Calculated properties

Crystal	Symmetry	Case	Functional	Remark	N(E) within ~0.4 eV of E_F [states/eV per atom]
PtLiAgH2	C2/c	-	DFT-PBE	-	0.102
WNb₃	Pmmm	Ta substituting for Nb (Ta_{Nb}) (site 1 of 3), 16.7% tantalum-substituted, -0.8% equibiaxial strain in (100) ∥ cubic {110}	DFT-PBEsol	-	0.999
TaW₂MoN₄	P3m1	neutral W antisite on the Mo site (W_{Mo}), 32-atom simulation cell	DFT-PBE	-	0.345
Ti₂CuAl₃	Cm	Zn substituting for Al (Zn_{Al}) (next to 4 Al, 2 Cu and 6 Ti), 8.33% Zn doping	DFT-PBE	-	0.752
D023 ZrAl₃	-	neutral Zr monovacancy (V_{Zr}), 32-atom simulation cell	DFT-PBEsol	-	0.307
Ta₂Si₃C₅	P3m1	B substituting for C (B_{C}) (site 5 of 5), 20% B doping	DFT-PBEsol	doubtful	0.297
MoN	P6₃/mmc	Bi substituting for Mo (Bi_{Mo}) (site 1 of 2), 1 of 16 replaced	PW91	-	0.416
ScNi₆C₂S₂	Pm	-	DFT-PBEsol	-	0.548